Simulation summary

crystal & system & method & remark & log10(A/s⁻¹) at 25 °C (ZPE term included in A) & log10 rate coefficient (s⁻¹, molecule already at the bond, 400 °C) & log10 per-bond rate (s⁻¹, equilibrated with 1 bar of gas, 400 °C) & log10(A/s⁻¹) at 400 °C (ZPE term included in A) & log10 rate coefficient (s⁻¹, molecule already at the bond, 900 °C) & log10 per-bond rate (s⁻¹, equilibrated with 1 bar of gas, 900 °C) \\
\hline
amorphous SiOCN with 11% H (modelled as Si40O40N18C10H14) & reaction Si-N + CH3OH → Si-OCH3 + H-N of one molecule with one Si-N bond, at one 1.75 Å bond picked for a low product, with the attacked Si bonded to 2 O and 2 N, and the leaving N to 3 Si at angles of 125° and 126° to the bond & transition-state theory on r2SCAN+rVV10 & not checked against measurements; the glass is a bond-switching model; no tunnelling or back reaction & 13.5 & 0.4 & -1.6 & 12.4 & 5.2 & 1.1 \\
SiN:H (Si-rich, amorphous, H content 13 at.%, model Si$_{52}$N$_{56}$H$_{16}$) & reaction Si-H + NH3 → Si-NH2 + H2 of one molecule with one Si-H bond, r(Si–H) = 1.49 Å, one bond selected for low E$_{TS}$, attacked Si CN = 2 (H) + 2 (N), leaving H CN = 1 (Si) & transition-state theory on r2SCAN+rVV10 & not checked against measurements; the glass is a bond-switching model; other bonds change too; no tunnelling or back reaction & 13.9 & 5.1 & -0.9 & 12.6 & 7.9 & 1.5 \\